DFT results

[hybrid DFT (HSE06)] HoOH (F-43m): net magnetic moment μ = 1.3 μB per atom
[DFT-LDA] La3Cu2BiO8 (P4mm) (remark: doubtful): density of electronic states g(E) within roughly 0.4 eV on either side of the Fermi level = 0.295 states/eV per atom
[optB88-vdW] FeCo6Ni2 (C2/m): density of electronic states g(E) within roughly 0.4 eV on either side of the Fermi level = 1.105 states/eV per atom, spin polarization near E_F = -58.71 %, largest on-site spin moment = 2.640 μ_B
[hybrid DFT (HSE06)] Sr2Zn4In3Ge (C222), Hg substituting for Zn (site 2 of 3), 1/12 substitution: substitutional energy = -0.1 eV
[rVV10] Nb12CuPb3 (Fm-3): density of electronic states g(E) within roughly 0.4 eV on either side of the Fermi level = 1.302 states/eV per atom, formation energy referenced to the Pm-3n phases of Nb3Cu and Nb3Pb = 29.01 meV atom⁻¹
[DFT-LDA] ScTiIr (P-62m), (10-10) surface, 15.0 Å film: calculated energy gap = 0.0 eV
[MACE-MPA-0 (machine-learned potential)] Cd3HgSe2Te2 (Cmm2), Sb substituting for Te, 1/8 substitution: substitutional energy = 1.1 eV
[DFT (r2SCAN)] Co2ZnAl3(101) surface (P4/mmm), 10.9 Å slab: net magnetic moment μ = 0.2 μB per atom
[hybrid DFT (HSE06)] MgIn2SiO6 (I4/m): formation energy from the elements = -2.0 eV/atom
[HISS] Ni7Zn (Fm-3m) (remark: doubtful: the cells may be in different spin or electronic states, so their differences needn't come from the stated change): largest on-site spin moment = 1.036 μ_B
[r2SCAN+rVV10] SnTiO3 (P-1), Ga substituting for Ti, 1 in 6: substitutional energy = 4.8 eV
[hybrid DFT (HSE06)] WMo2Ru5 (Fmm2), neutral Ru antisite on the Mo site, 32-atom supercell, referenced to the pure elements (remark: doubtful: it includes the strain energy of another functional's geometry): formation energy E_f = -0.1 eV
[DFT (PBEsol)] Co4PtNi(11-20) surface (P6/mmm), 6.0 Å slab: net magnetic moment μ = 1.4 μB per atom
[DFT (r2SCAN)] Ga4BP5(11-20) surface (R3m), 7.4 Å slab: γ_surf = 0.7 J m⁻²
[DFT (PBEsol)] WMo9(110) surface (P4/mmm), 8.9 Å slab: calculated energy gap = 0.0 eV
[DFT-LDA] Ru2IrO6, (0001) slab, around 8 Å thick, {111} surface in the parent cubic setting, substitutional Se on the outermost O sites: workfunction = 5.2 eV